Calculated properties

crystal	case	functional	remark	result
HBr_ads on molybdenum (321)	-	detailed balance with unit sticking on rev-vdW-DF2	this method missed its lab check on binding energies	log10 of the desorption rate constant in s⁻¹ (200 °C) 8.8; log10 of the desorption rate constant in s⁻¹ (300 °C) 9.8; log10 of the desorption rate constant in s⁻¹ (400 °C) 10.5
dissociation of adsorbed RuH2(PF3)4 into adsorbed RuH2(PF3)3 and PF3 on the Al-terminated RuAl(100) surface	-	optB88-vdW//rev-vdW-DF2	the same calculation in rev-vdW-DF2 missed its lab check; only an estimate, as no saddle converged; the top lies below the separated reactants or products	activation barrier from the adsorbed reactant -0.25 eV; energy of the transition state relative to the gas-phase reactant -1.08 eV
amorphous InGaZnO4 of low density (5.53 g/cm³)	Ga atom (neighbours O at 1.82, 1.83, 1.83 and 1.86 Å; nearest metal Zn at 3.08 Å), defect-free, quenched sample 3	LAK ΔSCF on r²SCAN geometries	not checked against measurements; a learned potential made the glass	core-level Ga 2p binding-energy shift (relative to its element's mean in the defect-free film) -0.34 eV
amorphous SiO2 surface with 4.1 OH groups per nm²	band of the O-H stretch of OH bonded to Si (2 modes per cell) at the reacting site before the step O-H* + SiHCl3 → O-SiHCl2* + HCl, in-plane cell area of 1.5 nm²	PBEsol	not checked against measurements; one small patch, and a learned potential made the glass; rough, from few k-points	infrared intensity (per cell, summed over both in-plane directions) 160 km/mol